DFT results

LDA predicts that CdYAsSe (space group R3m) has a computed band-gap energy of 0.86 eV.

PET-OMat-S+D3(BJ) (machine-learned potential) gives La2Se2S (space group R-3m, #166) a highest Γ-point phonon frequency of the simulation cell of 221.7 cm^-1.

r2SCAN+rVV10 predicts that h-ZrRuP (space group P-62m) has a mean atomic volume of 15.2 Å^3/atom.

HSE predicts that Ga5P4As (space group Imm2, #44) has a computed minimum direct energy gap of 2.285 eV. As measured, GaP0.8As0.2 (alloy, F-43m) has a smallest direct gap of 2.44 eV (polycrystal, 1e+17 carriers per cm³, 300 K, electroreflectance).

LDA (VWN) gives MgCd2S3 (space group P-3m1, #164) (+4.5% biaxial strain in the (0001) plane, other dimensions held) a computed minimum direct energy gap of 1.107 eV.

r²SCAN predicts that CsRbOsO2F4 (space group Cm, #8) has a lowest optical-branch frequency at the BZ center (negative for an imaginary mode) of 55.49 cm^-1, an average ε_∞ of 2.570 and an isotropically averaged refractive index n(λ → ∞) of 1.603.

PET-OMAD-S (machine-learned potential) gives hexagonal diamond Si (space group P63/mmc) (-3% biaxial strain in the (10-10) plane) an elastic strain energy of 20.97 meV atom⁻¹ and an average in-plane stress (tensile positive) of -5.824 GPa.

MACE-MPA-0+D3(BJ) (machine-learned potential) gives MgCdZnSe3 (space group P1, #1) a mean atomic volume of 25.8 Å^3/atom.